{"formula": "Si(001)-(2×1) slab with the remaining surface sites passivated by hydrogen", "case": "band of the rock of GeH3 bonded to Ge (2 modes per cell) at the reacting site after the step GeH4(g) → GeH3* + H* (at the two atoms of one dimer (bare Si and bare Ge)), A_cell = 2.4 nm²", "xc": "rev-vdW-DF2", "remark": "the product may have lower forms", "intensity-weighted harmonic frequency ΣI_iω_i/ΣI_i [1/cm]": 442}